Computed values

Rh(cod)Cp adsorbed on Rh(100), cod: 1,5-cyclooctadiene; detailed balance with unit sticking on optB88-vdW//rev-vdW-DF2 (remark: the same calculation in rev-vdW-DF2 missed its lab check on binding energies); log10 of the desorption rate constant in s⁻¹ (200 °C): -3.2; log10 of the desorption rate constant in s⁻¹ (300 °C): 0.4; log10 of the desorption rate constant in s⁻¹ (400 °C): 2.9